Computed values

With ωB97M-V/SMD//B3LYP-D4, we obtain for H3PO4-mediated Ga–P bond scission in the GaP model cluster Ga(OH)2(H2O)-PH2 in water (1 further explicit water, etchant at 1 M, pathway in which the metal is attacked first by the new group) (remark: this method missed its lab check; the metal has fewer neighbors than in many solids, so may react far more easily than its film; the metal may hold too few waters; ωB97M-V's barriers on metals are below measured ones) a Gibbs energy barrier at 25 °C (largest rise from the reactants or any minimum reached first) of 63.5 kJ/mol and a log10 of the Eyring rate per bond in s⁻¹ (25 °C, 1 mol/L of etchant) of 1.7. With RPBE//rev-vdW-DF2, we obtain for the reaction Zr(N(CH3)2)2* → Zr(CH3NCH2)(N(CH3)2)* + H* on Al-terminated D023-ZrAl3(110) (remark: the barrier may be too low, as DFT didn't follow the whole path) an activation barrier from the adsorbed reactant of 0.62 eV. Calculations on the aqueous cleavage of the Si-O bond of Si(OH)3-OTi(OH)3 (a cluster model of a silicate of Ti) by OH⁻ (3 further explicit waters, etchant at 1 mol/L, associative path) with ωB97M-V/C-PCM//B3LYP-D4 (remark: this method missed its lab check; the metal has fewer neighbors than in many solids, so may react far more easily than its film; the metal may hold too few waters; forms with a further bridge, which can be much lower, were left out) yield a Gibbs energy barrier at 25 °C (largest rise from the reactants or any minimum reached first) of 67.1 kJ/mol and a log10 of the Eyring rate per bond in s⁻¹ (25 °C, 1 mol/L of etchant) of 1.0. Calculations on a P atom (bonded to 2 Si and 2 Ti of the surface) of reacted PCl3 (split into P (on Si and Ti) and 3 × Cl (on Ti)) on clean (001)-oriented C54 TiSi2 surface (adsorbed at an areal density of 0.64/nm²) with PBEsol ΔSCF on r²SCAN+rVV10 geometries (remark: not checked against measurements; the thin slab distorts; the surface is metastable, as it has a lower form; other products may be lower) yield a core-level P 2p3/2 binding-energy shift (relative to P bonded to 3 Cl in gaseous PCl3, after adding the adsorbate-free surface's work function) of -7.27 eV. With hybrid DFT (HSE06), we obtain for an O atom (bonded to 3 Hf at 2.03 to 2.14 Å; 2.7 Å from the defect's centre; 4.0 Å into the amorphous HfO2 from the interface) at interstitial O (charge -2; 2.7 Å into the amorphous HfO2 from the interface) in a stack of a-HfO2/a-In3GaZn2O8 stack (remark: one small model of the interface; includes a wider rearrangement of the stack; atoms move off their sites) an intrinsic-atomic-orbital (IAO) charge of O (ground state) of -0.77 e. With HSE06 ΔSCF on r²SCAN geometries, we obtain for Hf on Zr's site next to interstitial O in monoclinic ZrO2 (P21/c) (charge +2, atom: O with 2 O at 1.47 to 1.50 Å and 2 Zr at 2.29 to 2.60 Å, part of the defect) (remark: such values missed their lab check) a core-level O 1s binding-energy shift (relative to the mean over O's sites in the perfect crystal) of 6.09 eV. Calculations on Bi on Al's site in ScAl (Pm-3m) with PBEsol on r²SCAN geometries (remark: not checked against measurements) yield a solution energy (against bulk Bi and bulk Al) of 0.90 eV. With RPBE, we obtain for one adsorbed S atom on an Ta(110) substrate (remark: not checked against measurements) an adsorption energy from the free atom (negative if bound) of -6.224 eV. Calculations on a single Cu atom adsorbed on monolayer 1T-ZrS2 with transition-state theory on rev-vdW-DF2 with r²SCAN+rVV10's prefactor (remark: the same calculation in r2SCAN+rVV10 missed its lab check on barriers) yield a rate per path of hopping in the easiest direction (25 °C) of 6000 s⁻¹, a rate per path of hopping in the easiest direction (100 °C) of 350000 s⁻¹, a rate per path of hopping in the easiest direction (250 °C) of 3.5e+07 s⁻¹ and a rate per path of hopping in the easiest direction (400 °C) of 4.5e+08 s⁻¹. With hybrid DFT (HSE06), we obtain for an interstitial nitrogen atom (N_i) in hafnon (hafnium orthosilicate) (remark: a lower state may be missing; this method missed its lab check on levels) a zero phonon line (electron capture at charge 0) of 4.12 eV, a relaxation energy (electron capture at charge 0) of 1.64 eV, a mean phonon energy (electron capture at charge 0) of 81 meV, a lower bound on the Huang Rhys factor (electron capture at charge 0) of 20.4, a classical barrier to nonradiative capture (electron capture at charge 0) of 0.94 eV and an emission peak if radiative (electron capture at charge 0) of 2.48 eV. With rev-vdW-DF2, we obtain for the reaction Al(N(CH3)2)(acac)* → Al(N(CH3)2)* + acac* on Al/Cu-terminated θ-CuAl2(101) (acac: acetylacetonate) (remark: this method puts whole depositions too far uphill) a reaction energy (each species adsorbed separately) of 0.69 eV. Calculations on a surface Si atom (bonded to 2 Si and Ge, and to N of the adsorbate; 0.6 Å below the adsorbate-free surface's top heavy atom) beside intact adsorbed HNMe2 on adsorbate-free (100) surface of Si0.5Ge0.5 with p(2×2)-ordered tilted dimers (adsorbed at an areal density of 0.82/nm²) with r²SCAN ΔSCF on r²SCAN+rVV10 geometries (remark: one random arrangement of the alloy) yield a core-level Si 2p3/2 binding energy (from the vacuum level of the adsorbate-free surface, calibrated to one measured line) of 104.78 eV, a core-level Si 2p3/2 binding-energy shift (relative to the substrate's own line) of 0.57 eV, an initial-state part of the Si 2p3/2 shift (relative to the substrate's own line) of 0.40 eV and a final-state (screening) part of the Si 2p3/2 shift (relative to the substrate's own line) of 0.17 eV. Calculations on the aqueous cleavage of the Si-Si bond of SiH(OH)2-SiH3 (a cluster model of silicon) by water (helped by NH3) (3 further explicit waters, etchant at 1 mol/L, associative path) with r²SCAN-D4/SMD//B3LYP-D4 (remark: this method missed its lab check) yield a Gibbs energy of the reactant complex relative to the separated reactants (25 °C) of 0.1 kJ/mol, a Gibbs energy of the first intermediate relative to the separated reactants (adduct, 25 °C) of 42.8 kJ/mol, a Gibbs energy of the second intermediate relative to the separated reactants (adduct, 25 °C) of 32.4 kJ/mol, a Gibbs energy of the third transition state relative to the separated reactants (Si-Si breaks, 25 °C) of 44.6 kJ/mol, a Gibbs energy of the third intermediate relative to the separated reactants (with the bond broken and a new group on the center, 25 °C) of 7.8 kJ/mol and a Gibbs energy of the fourth transition state relative to the separated reactants (H transfer, 25 °C) of 3.7 kJ/mol. With DFT (r2SCAN), we obtain for the carbon–gallium complex (C_O–Ga_Si) in α-quartz silicon dioxide (P3_221) (lowest-energy configuration for each charge state) (remark: not checked against measurements) a relaxation volume (charge -1, Fermi level at the valence band top) of 20.6 Å³ and a relaxation volume (charge -1, Fermi level at the conduction band bottom) of 5.6 Å³. Calculations on the protolytic elimination of HBr from BBr3 + (CH3)3CNH2 to form BBr2NHC(CH3)3 in the gas phase with PW6B95-D3(BJ)//ωB97X-D3(BJ) yield a reaction enthalpy at 298 K of -69.5 kJ/mol. Calculations on the reaction Ru(CH2CHCHCH2)(PhEt)* → Ru(cyclo[C(CHCH3)CHCHCHCHCH])(CH2CHCHCH2)* + H* on Ru(0001) (PhEt: ethylbenzene) with optB88-vdW//rev-vdW-DF2 (remark: the same calculation in rev-vdW-DF2 missed its lab check; a bond is so stretched that an adsorbate may be little more than its pieces; the barrier may be far too high, as the path may not begin at the reactant's lowest pose) yield an activation barrier from the adsorbed reactant of 0.67 eV. Calculations on hydrolysis of the Si–N bond in the silicon nitride cluster model Si(OH)3-NHSi(NH2)3 by water in aqueous solution (in neat water with 3 additional explicit waters, associative route) with ωB97M-V/SMD//B3LYP-D4 (remark: this method missed its lab check; the change with temperature is unreliable; ωB97M-V's Si-N barriers are far below those from measured etch rates) yield a Gibbs energy barrier at 80 °C (largest rise from the reactants or any minimum reached first) of 88.7 kJ/mol, a log10 of the Eyring rate per bond in s⁻¹ (80 °C, in pure water) of -0.3, a Gibbs energy barrier at 160 °C (largest rise from the reactants or any minimum reached first) of 102.9 kJ/mol and a log10 of the Eyring rate per bond in s⁻¹ (160 °C, in pure water) of 0.6. With HSE06-D3(BJ)//r²SCAN+rVV10, we obtain for the etch step H2O2(g) → H2O (near the surface, with no covalent bond to it) + O (on a further Si and a further Si), with the surface's Si-Si parted (the first reaction of H2O2 near the Si-Si dimer bond of (*Si)2(*SiH)SiH; biaxially strained by -2%) on H-Si(100) surface (2×1, 1 H on each dimer atom) (1.14 nm² surface cell) (remark: r2SCAN+rVV10 missed its lab check on barriers; another bond may react more easily) an activation barrier (from the adsorbed state) of 1.15 eV, a transition-state energy (relative to the separated reactants) of 0.94 eV, a reverse barrier of 6.16 eV and an overall barrier (largest rise from any state to a later one) of 1.15 eV. With r²SCAN+rVV10, we obtain for antipolar orthorhombic (Pbca) Hf0.75Zr0.25O2 with Gd on 6.25% of the cation sites and compensating vacancies on 1.56% of the O sites (stress-free, one quasi-random Hf23Zr7Gd2O63 cell) (remark: not checked against measurements) an energy relative to the polar Pca21 phase of -14.4 meV per formula unit. Calculations on an O atom (neighbours Ga at 1.89 Å (which has 5 O), Zn at 2.00 Å (4 O), In at 2.09 Å (6 O)) in amorphous In-Ga-Zn oxide (In:Ga:Zn = 3:1:1) (defect-free, quenched sample 6, 1 eV broadening, energy scale calibrated to ZnO's measured peak) with LAK with a full core hole on r²SCAN geometries (remark: not checked against measurements; a learned potential made the glass) yield a peak cross-section of the O K-edge absorption (1st of 3 peaks) of 0.89 Mb, a peak cross-section of the O K-edge absorption (2nd of 3 peaks) of 0.81 Mb and a peak cross-section of the O K-edge absorption (3rd of 3 peaks) of 0.39 Mb. With LAK on r²SCAN geometries, we obtain for a Ga atom (bonded to 4 O; 2.06 Å from the defect) at an O vacancy (charge 0; the missing O was bonded to 1 In and 2 Ga; nearest metals In at 1.6 Å, Ga at 1.8 Å, Ga at 2.1 Å, In at 2.9 Å and In at 3.6 Å) in amorphous mixed oxide of indium, gallium and zinc in the atomic proportions 2:3:1 (remark: such values missed their lab check; a learned potential made the glass) a quadrupole coupling C_Q of ⁷¹Ga of -22.4 MHz. With rev-vdW-DF2, we obtain for SiH2Cl2 adsorbed on the Cl-precovered (8.0 nm⁻²), Si-terminated (112) surface of tetragonal WSi2 (surface cell area 1.24 nm²) (remark: the surface itself rearranges; the layer rearranges into a lower form than its reference; the layer has a lower arrangement that the search missed; may include a further rebuilding of the surface) a net Bader charge on the adsorbate of 0.01 e, a work function change on adsorption of 0.12 eV and a highest harmonic wavenumber of the adsorbate of 2218 cm-1. Calculations on Co-doped wurtzite ZnO with Co on 25% of cation sites (fully relaxed, single Zn36Co12O48 SQS) with hybrid DFT (HSE06) (remark: not checked against measurements; an electronic state is unsure) yield a lattice constant a of 3.254 Å and a lattice constant c of 5.219 Å. With optB88-vdW//rev-vdW-DF2, we obtain for the transfer of one hydrogen atom from NH3* to the surface, leaving NH2*, on I-modified CoAl(110) (Al/Co-terminated, 3.3 preadsorbed I/nm²) (surface cell area 0.91 nm²) (remark: not checked against measurements) a reaction energy (each species adsorbed separately) of -0.50 eV.